We ran r2SCAN on Sb on the As site (SbAs) in ZB AsIn (electrically neutral) and found that its off-center displacement of Sb is 0.00 Å.